Simulation summary

formula & symmetry & case & functional & result \\
\hline
vanadium trichloride & - & two-dimensional crystal & PBE & average in-plane Young's modulus of the sheet 24.89 N/m; largest local spin magnetic moment μ_spin 2.040 μ_B \\
AlScN₂ & P3m1, no. 156 & (112̄0) facet, 5.0 Å film & PET-OMAD-S (machine-learned potential) & surface energy 1.7 J/m^2 \\